Simulation summary

formula; space group; case; theory; remark; result
CaNi₅Al₇; #5; Al-site Ga (GaAl) (next to 6 Al and 4 Ni), 1 in 14; HSE06 hybrid DFT; -; energy of substitution 0.15 eV
Ba₂As; #225; neutral Ba vacancy (VBa), 24-atom cell; r2SCAN meta-GGA; -; N(E) within ~0.4 eV of E_F 0.602 states/eV per atom
SrI2; Pbca; (010) surface, 7.6 Å film; DFT (PBEsol); -; computed VBM–CBM gap 3.49 eV
YScIn2N4; P2/m; neutral Y-on-Sc antisite, 32-atom cell, from the pure elements; DFT-LDA; doubtful: it includes the strain energy of another functional's geometry; formation energy 0.03 eV
WMo₄S₄Se₆; #8; 2D slab, 2 layers; r²SCAN+D3(BJ); -; hole effective mass m_h* harmonically averaged over directions 1.211 m₀
Ca4MgTe4S; Immm; -; mBEEF; -; volume per atom 30.2 Å³ per atom
NiBiO₄; #109; -; DFT (PBEsol); -; volume per atom 11.6 Å³ per atom
Ge₂Bi₂S₅; #164; 2D slab, 1 layer; r²SCAN+rVV10; -; valence band maximum below the vacuum level 5.91 eV
ordered InTe₀.₅Se₀.₅; #187; Te-site As (AsTe), 12.5% As; rev-vdW-DF2; -; computed E_LUMO − E_HOMO 0.000 eV
Pb₆STe₅; #164; -; HSE06 hybrid DFT; -; computed VBM–CBM gap 1.03 eV
InAl₃P₂As₂; #160; P-site Te (TeP) (next to 1 Al and 3 In), 1 in 8; HSE06 hybrid DFT; -; "computed largest eigenvalue gap in the neighborhood of the Fermi level 1.608 eV; computed E_LUMO − E_HOMO 0.000 eV"
MgRh5Zn4; P4/mmm; (110) surface, 4.2 Å film; HISS; -; N(E) within ~0.2 eV of E_F 0.460 states/eV per atom